Simulation summary

compound  space group  case  functional  remark  result  experiment
Os  P63/mmc  -  r2SCAN+rVV10  -  energy of cohesion 8.56 eV atom⁻¹  cohesive energy = 8.17 eV per atom (hcp)
hydroxylated (101) surface of α-cristobalite SiO<sub>2</sub>, 4.9 OH nm⁻², all single silanols  -  reaction O-Hf(C5H5)(NMe2)2* + H → O-Hf(C5H5)(NMe2)* + HNMe2 (ligand's removal by a hydrogen atom; following O-H* + HfCp(NMe2)3 → O-Hf(C5H5)(NMe2)2* + HNMe2; the grafted Hf is bonded to one O of the surface), 1.63 nm² cell  ωB97M-V//r2SCAN+rVV10  not checked against measurements; the surface has already gained unpaired spins  adsorption energy before reaction, E(adsorbed) − E(separated) -0.38 eV  -
amorphous In-Ga-Zn oxide (In:Ga:Zn = 3:1:2)  -  O atom (bonded to 2 In and 2 Zn; 3.64 Å from the defect) at an O vacancy (charge 0; the missing O was bonded to 4 In; nearest metals In at 1.7 Å, In at 2.1 Å, In at 2.2 Å, In at 2.4 Å and Ga at 3.4 Å)  HSE06 on r2SCAN geometries  such values missed their lab check; a learned potential made the glass; includes a lasting rearrangement of the glass  nuclear quadrupole coupling constant C_Q of ¹⁷O 2.35 MHz  -
gas-phase reaction Hf(CH3O)3Cp + Si(NH2)4 → Hf(CH3O)2(NH2)Cp + Si(NH2)3(OCH3)  -  second reactant: a molecular model of an amino group; surface modeled: silicon nitride  ωB97M-V//ωB97X-D3(BJ)  not checked against measurements  enthalpy of reaction at 298 K 22.0 kJ mol⁻¹; Δ<sub>r</sub>G(100 °C, 1 bar) 14.7 kJ mol⁻¹; Δ<sub>r</sub>G(200 °C, 1 bar) 12.5 kJ mol⁻¹; Δ<sub>r</sub>G(300 °C, 1 bar) 10.1 kJ mol⁻¹; Δ<sub>r</sub>G(400 °C, 1 bar) 7.6 kJ mol⁻¹  -
gas-phase dissociative ionization e⁻ + InH2(NHtBu) → InH2 + NHtBu⁺ (rearranged) + 2 e⁻  -  -  ωB97M-V//ωB97X-D3(BJ)  not checked against measurements  thermodynamic threshold (T = 0 K) 7.95 eV  -
RuCl2(CO)2* → RuCl2(CO)* + CO* on Ru(0001) precovered with 9.8 O atoms/nm²  -  A = 1.02 nm²  rev-vdW-DF2  this method puts whole depositions too far uphill; the layer rearranges into a higher form than its reference, and a lower one may exist  ΔE<sub>r</sub> (each adsorbed species calculated separately) -0.24 eV  -
beta-silicon nitride  P6<sub>3</sub>/m  B–vacancy complex (B<sub>Si</sub>–V<sub>N</sub>), charge +2, on the N site with 3 Si at 1.73 Å  r²SCAN  -  average Bader charge of 3 N atoms 1.9 Å from the defect center -2.27 e; average Bader charge of 2 Si atoms 2.9 Å from the defect center 3.08 e; average Bader charge of 3 N atoms 3.0 Å from the defect center -2.30 e; atoms-in-molecules (AIM) charge of one silicon atom 3.1 Å from the defect's center 2.96 e; Si QTAIM charge (single atom, 3.2 Å from the defect centre, lower-valued of 2 site types there) 2.96 e; average Bader charge of 2 Si atoms 3.2 Å from the defect center (higher-valued of 2 types at that distance) 3.08 e  -
*CH<sub>2</sub>CN → *CHCN + *H over Ni(111)  -  -  RPBE//rev-vdW-DF2  -  intrinsic activation energy of the surface step, from the adsorbed reactant 0.96 eV  -
monoclinic (P21/c) HfO2 with Al on 6.25% of the cation sites and F on 3.12% of the anion sites  -  stress-free, one quasi-random Hf30Al2O62F2 cell  r2SCAN+rVV10  not checked against measurements  energy relative to the polar o-phase (Pca2_1) -45.0 meV per formula unit  -
CH3NC(CH3)NC adsorbed on Ir(111)  -  -  rev-vdW-DF2  this method missed its lab check  formation energy taking CH<sub>4</sub>(g), NH<sub>3</sub>(g) and H<sub>2</sub>(g) as reference states 3.84 eV  -
O_i in a-In-Ga-Zn-O (In:Ga:Zn = 3:1:1)  -  at a site where it rests at charge 0 as a peroxide ion, with O bonded to Zn at 1.96 Å, In at 2.22 Å, In at 2.26 Å, and O bonded to Ga at 2.03 Å, Zn at 2.05 Å, In at 2.59 Å, Fermi level at the conduction band minimum, against ½O2  DD-PBE0  a learned potential made the glass; not checked against measurements, and a related check on crystals missed; one site in one model  energy of formation for charge state 0 0.95 eV; energy of formation for charge state -2 -1.44 eV  -
product adduct in the gas-phase ligand-exchange reaction of WOF<sub>4</sub> with Si<sub>2</sub>H<sub>6</sub> to give WH(O)F<sub>3</sub> and SiH<sub>3</sub>SiH<sub>2</sub>F  -  singlet  ωB97M-V//ωB97X-D3(BJ)  not checked against measurements  enthalpy change from the free reactants at 298 K -25.5 kJ mol⁻¹  -
gas-phase ion-pair formation e⁻ + SeH(SiMe3) → SeH⁻ + SiMe3⁺ + e⁻  -  -  PBE0-D3(BJ)//ωB97X-D3(BJ)  not checked against measurements  thermodynamic threshold (T = 0 K) 7.62 eV  -
amorphous InGaO_x (In/Ga = 2/1)  -  O atom (bonded to 4 In; 2.84 Å from the defect) at an O vacancy holding one H (charge -1; as H on metal; the missing O was bonded to 2 In and 1 Ga; nearest metals In at 1.8 Å, In at 2.2 Å, Ga at 2.9 Å, Ga at 3.2 Å and Ga at 3.2 Å)  HSE06 on r2SCAN geometries  such values missed their lab check; a learned potential made the glass; it may ionize in a larger cell; metals trap two of the electrons, and in HSE06 such forms are almost never as stable as charge +1  nuclear quadrupole coupling constant C_Q of ¹⁷O 2.10 MHz  -
the reaction H2* → 2 H* on Si/Ti-terminated C54-TiSi2(131) (axes a < b < c)  -  -  harmonic transition-state theory on RPBE//rev-vdW-DF2  -  decadic logarithm of the forward rate coefficient in s⁻¹ at 200 °C 7.6; decadic logarithm of the forward rate coefficient in s⁻¹ at 300 °C 8.3; decadic logarithm of the forward rate coefficient in s⁻¹ at 400 °C 8.8; base-10 logarithm of the per-site reverse rate constant in s⁻¹ at 300 °C and unit coverages 8.9; log10 of the reactive sticking coefficient at 300 °C -4.5  -
CO(a) → C(a) + O(a) step on an Al<sub>3</sub>Ti(110) slab with Al termination  -  -  harmonic transition-state theory on rev-vdW-DF2  this method missed its lab check on barriers  decadic logarithm of the forward rate coefficient in s⁻¹ at 200 °C 5.0; decadic logarithm of the forward rate coefficient in s⁻¹ at 300 °C 6.1; decadic logarithm of the forward rate coefficient in s⁻¹ at 400 °C 7.0; base-10 logarithm of the per-site reverse rate constant in s⁻¹ at 300 °C and unit coverages -3.4; log10 of the reactive sticking coefficient at 300 °C 0.0  -
clean cobalt (0001) surface  -  MoCl5 adsorbed on a full inhibitor layer of (dimethylamino)trimethylsilane (bound by SiMe3(NMe2) → SiC5H14N* + ½ H2; 2.0 per nm²), 1.47 nm² cell  r2SCAN+rVV10  the inhibitors move aside, over an unknown barrier  nearest-neighbor distance from the molecule's Cl to surface Co 2.36 Å; nearest-neighbor distance from the molecule's Mo to surface Co 2.37 Å; vertical position of the precursor's Mo atom relative to the topmost non-hydrogen atom of the unperturbed layer, positive above -3.1 Å; net Bader charge of the adsorbed molecule -1.70 e  -
the reaction Al(CH3)3F* → Al(CH3)3* + F* on Al-terminated Al3Ta(110)  -  -  optB88-vdW//rev-vdW-DF2  the same calculation in rev-vdW-DF2 missed its lab check; only an estimate, as no saddle converged  intrinsic activation energy of the surface step, from the adsorbed reactant 0.68 eV  -
W-substitutional Na in freestanding ML 2H-WS<sub>2</sub>  -  -  rev-vdW-DF2  not checked against measurements  neutral-defect formation energy versus bcc Na and bcc W 5.05 eV  -
gaseous MnBr(CO)2  -  name: bromodicarbonylmanganese  r2SCAN-D4//ωB97X-D3(BJ)  not checked against measurements; a ground state's spin is unsure  electron affinity E(optimized neutral) − E(optimized anion) 2.10 eV; negative-ion vertical detachment energy 2.49 eV  -
amorphous InGaZnO_x (In/Ga/Zn molar ratio 5/1/6)  -  Ga atom (with a share of the trapped electrons; neighbours O at 1.85, 1.87 and 1.93 Å; nearest metal In at 2.70 Å; 1.64 Å from the defect) at an O vacancy (charge 0; the missing O was bonded to 2 In, 1 Ga and 1 Zn; nearest metals Ga at 1.6 Å, In at 1.8 Å, Zn at 2.3 Å, In at 2.7 Å and In at 3.5 Å)  HSE06 ΔSCF on r2SCAN geometries  not checked against measurements; a learned potential made the glass  E<sub>B</sub>(Ga 2p) − ⟨E<sub>B</sub>(Ga 2p, defect-free film)⟩ -0.52 eV  -
one Zn atom on free-standing graphene with a six-atom hole (one ring) whose 6 rim atoms are replaced by O  -  -  HSE06+rVV10 on r2SCAN+rVV10 geometries  not checked against measurements  through-plane migration barrier across the sheet from the landing site 0.49 eV  -
amorphous InGaZnO<sub>4</sub>  -  In atom (bonded to 6 O; 3.71 Å from the defect) at an O vacancy holding one H (charge +1; as H on metal; the missing O was bonded to 3 In and 1 Zn; nearest metals Zn at 2.1 Å, In at 2.1 Å, In at 2.6 Å, In at 2.8 Å and Ga at 3.0 Å)  HSE06 on r2SCAN geometries  such values missed their lab check, which had only other elements; a learned potential made the glass; the structure isn't a minimum in HSE06  ¹¹⁵In quadrupolar coupling constant C_Q 262 MHz  -
dimolybdenum nitride  I4<sub>1</sub>/amd  Co interstitial (Co<sub>i</sub>)  r²SCAN  not checked against measurements; the host's order may not be its lowest; the perfect host can distort, which makes this less sure; a lower, rearranged form of the interstitial may be missing  dissolution energy of Co, referenced to bulk Co 2.79 eV  -